DFT results

At the TASK level, Zr2Sn2PtS10 [No. 164] shows a calculated smallest direct gap of 1.767 eV.
According to HSE06, RuIrGa2 [P4/mmm] has a density of states within about 0.2 eV of the Fermi level of 0.198 states/eV per atom.
At the MACE-MPA-0 (machine-learned potential) level, AuAg4In [No. 10] shows a volume of 18.7 Å³ per atom.
According to r2SCAN, K6Au2Se3S [No. 146] has a mean electronic relative permittivity of 3.491, a long-wavelength refractive index (mean over directions) of 1.868 and a birefringence (extraordinary less ordinary index) of 0.360.